Simulation summary

yttrium orthoscandate(1 1 1) surface (space group Ibca) by r²SCAN → ionisation energy 5.85 eV
ScSbTe₃(0001) surface (space group R3̄) by r2SCAN+D4 → ionisation energy 5.04 eV
YBiO3 (space group R-3), (0001) surface by r²SCAN → ionisation energy 4.83 eV
Ba2PbTiO6 (space group Pmc21), (010) surface by r²SCAN → ionisation energy 6.32 eV
AlLiP₂S₆(0001) surface (space group P3̄1c) by r2SCAN+rVV10 → ionisation energy 6.76 eV
CuAu-ordered silver indium disulfide(0 0 1) surface by r2SCAN+rVV10 → ionisation energy 5.47 eV
gallium antimonate(1 0 0) surface (space group I4₁md) by r²SCAN → ionisation energy 8.05 eV
Mo2O3 (space group Pbcn), (100) surface by r2SCAN+U → ionisation energy 4.07 eV
Cd₃Mg₅Ag₂I₁₈(0001) surface (space group P321) by r2SCAN+rVV10 → ionisation energy 5.96 eV
MnTiGeO5 (space group Pnma), (001) surface by r2SCAN+U → ionisation energy 5.81 eV
BiSiTe3 (space group R-3), (0001) surface by r2SCAN+rVV10 → ionisation energy 5.29 eV
diantimony tritelluride(1 0 0) surface (space group C2/m) by r2SCAN+rVV10 → ionisation energy 4.97 eV
Ga₃Zn₂N₄(0 1 0) surface (space group Pbam) by r²SCAN → ionisation energy 3.78 eV
LiCuO (space group I4/mmm), (110) surface by r²SCAN → ionisation energy 3.86 eV
Sn₂Pb₄SbAsO₁₃(0 0 1) surface (space group C2) by r²SCAN → ionisation energy 6.66 eV
Cd₂Tl₂O₃(1 1 1̄) surface (space group P2₁/c) by r²SCAN → ionisation energy 4.40 eV
RhBiSe(0 0 1) surface (space group Pbca) by r2SCAN+rVV10 → ionisation energy 5.27 eV
Ta₂Bi₄SrO₁₁Te(1 0 0) surface (space group Pmc2₁) by r²SCAN → ionisation energy 5.48 eV
aluminum orthoarsenate(1 1 2) surface (space group Cmcm) by r²SCAN → ionisation energy 8.11 eV
KGaAl2SnP4 (space group P3m1), (11-20) surface by r2SCAN+rVV10 → ionisation energy 4.09 eV
Ag2CdGeS4 (space group I-42m), (001) surface by r²SCAN → ionisation energy 5.37 eV
sodium vanadium trioxide(101̄1) surface (space group R3̄) by r2SCAN+rVV10 → ionisation energy 6.34 eV
RbAgCdTe2 (space group Cccm), (010) surface by r2SCAN+rVV10 → ionisation energy 2.79 eV
litharge (plumbous oxide), (0 0 1) slab by r2SCAN+rVV10 → ionisation energy 4.41 eV